compound, space group, method, result
Ca₂PdPt₃Al₄ intermetallic, P4̄m2, r2SCAN meta-GGA, absolute value of the nuclear quadrupole coupling constant of palladium 159 MHz; highest-frequency Pd NQR line 47.6 MHz
LaPtGa2Al, Imm2, r2SCAN meta-GGA, absolute value of the nuclear quadrupole coupling constant of aluminum 11.4 MHz; highest-frequency Al NQR line 3.42 MHz
ScBa₂HO₃, P4/nmm, r2SCAN meta-GGA, absolute value of the nuclear quadrupole coupling constant of hydrogen 0.0034 MHz; highest-frequency H NQR line 0.0025 MHz
AmCu₆O₈Cl, Fm3̄m, r²SCAN+U, absolute value of the nuclear quadrupole coupling constant of chlorine 1.45 MHz; highest-frequency Cl NQR line 0.724 MHz; zz component of the O electric-field-gradient tensor in its principal axis system -8.66 ×10²¹ V/m²; quadrupole asymmetry parameter for oxygen 0.40; absolute value of the nuclear quadrupole coupling constant of oxygen 5.36 MHz; highest-frequency O NQR line 1.56 MHz
lanthanum manganese arsenide LaMnAs₂, P4/nmm, r2SCAN meta-GGA, absolute value of the nuclear quadrupole coupling constant of manganese 8.16 MHz; highest-frequency Mn NQR line 2.40 MHz
lithium copper selenide LiCuSe, Pnma, r2SCAN meta-GGA, absolute value of the nuclear quadrupole coupling constant of copper 2.70 MHz; highest-frequency Cu NQR line 1.36 MHz; zz component of the Se electric-field-gradient tensor in its principal axis system 11.8 ×10²¹ V/m²; quadrupole asymmetry parameter for selenium 0.75
Hf₄SnC₂Bi, P6̄m2, r2SCAN meta-GGA, absolute value of the nuclear quadrupole coupling constant of bismuth 445 MHz; highest-frequency Bi NQR line 74.2 MHz
LaIn₅Al intermetallic, P4/mmm, r2SCAN meta-GGA, absolute value of the nuclear quadrupole coupling constant of aluminum 0.781 MHz; highest-frequency Al NQR line 0.234 MHz